DFT results

Compound; Space group; Method; Result
CuAg2Zn8; C2/m; r²SCAN; "states at the Fermi level per eV per atom of its element (Cu 3d) 0.065; states at the Fermi level per eV per atom of its element (Ag 4d) 0.027; states at the Fermi level per eV per atom of its element (Zn 3d) 0.005"
rhombohedral Sr3YPt8; R3m; r²SCAN; "nearest neighbours (Pt–Pt) 2.70 Å; nearest neighbours (Sr–Pt) 3.17 Å; nearest neighbours (Y–Pt) 3.18 Å"
Na2ZnNiF6; P21/c; r2SCAN+U; "electron density of states mass 4.1 m_e; effective density of conduction states at 300 K 2.1e+20 per cm³; distance to the next conduction band of its spin 0.05 eV; hole mass 1.7 m_e; hole density of states mass 3.3 m_e; effective density of valence states at 300 K 1.5e+20 per cm³"
rhombohedral Rb4Ce3YSe8; R-3m; r2SCAN+rVV10; volume 32.2 Å³/atom